First-principles data

Within DFT-r2SCAN, Sc3Rh in Pnma, no. 62 is found to have a volume of 21.3 Å3/atom.
Within OFR2, SrMgAg2Zn2 in P-3m1, no. 164 is found to have a density of states N(E) averaged over approximately E_F ± 0.2 eV of 0.417 states/eV per atom.
Within HSE12s, an atomically thin sheet of W2Mo3S2Se8 in Cm, no. 8 (1-layer) is found to have a calculated direct gap E_g,dir of 1.852 eV and a hole effective mass (harmonic mean over directions) of 0.451 mₑ.
Within HSE12s, the (010) surface plane of Nb5Cr in Cmmm, no. 65 (13.4 Å thick film) is found to have a workfunction of 4.65 eV.